Simulation summary

With vdW-DF-cx, we obtain for a neutral Mo vacancy in Ta3W3Mo [Cm] (28-atom cell, from the pure elements) (remark: doubtful: it includes the strain energy of another functional's geometry) a ΔE$_f$ of 4.22 eV.